{"compound": "a-InGaZnO (In:Ga:Zn = 3:1:2)", "system": "Ga atom (bonded to 5 O; 2.98 Å from the defect) at interstitial H (charge -1; as a hydroxyl; nearest metals Zn at 2.2 Å, In at 2.4 Å, In at 2.6 Å, In at 2.7 Å and Ga at 3.0 Å)", "method": "LAK on r2SCAN geometries", "remark": "such values missed their lab check; a learned potential made the glass; metals trap two of the electrons, and in HSE06 such forms are almost never as stable as charge +1", "⁷¹Ga quadrupole coupling constant (C_Q) [MHz]": -22.0}
{"compound": "amorphous SiO2 with 4.1 OH per nm²", "system": "reaction O-H* + SiMe3Cl → O-SiMe3* + HCl (SiMe3Cl = chlorotrimethylsilane), 1.45 nm² cell", "method": "HSE06-D3(BJ)//r2SCAN+rVV10", "remark": "r2SCAN+rVV10 missed its lab check on barriers; one patch of a glass that a learned potential made; the slab has a lower form", "activation barrier relative to the adsorbed state [eV]": 1.56, "apparent activation energy relative to the separated reactants [eV]": 0.58}
{"compound": "TiCpCl3 adsorbed on Al-terminated γ-TiAl(110)", "method": "rev-vdW-DF2", "closest Cl(ads)–Al(surf) contact [Å]": 2.45, "longest Ti–C bond in the adsorbed species [Å]": 2.38, "r_max(C–C), adsorbate-internal bonds [Å]": 1.42, "longest Ti–Cl bond in the adsorbed species [Å]": 2.38}
{"compound": "2L WSe₂ (3R, AbA/BcB)", "system": "sites lettered from the bottom, anions in capitals", "method": "r2SCAN+rVV10", "remark": "not checked against measurements", "VB edge position at Γ relative to E_vac on the upper side [eV]": -5.249, "layer-projected weight of the valence band maximum (VBM) on layer 1 from the bottom [%]": 47, "layer-projected weight of the valence band maximum (VBM) on layer 2 from the bottom [%]": 53, "conduction band minimum at K relative to the top vacuum level [eV]": -3.701, "fraction of the CBM probability density in layer 1 from the bottom [%]": 100, "fraction of the CBM probability density in layer 2 from the bottom [%]": 0.00}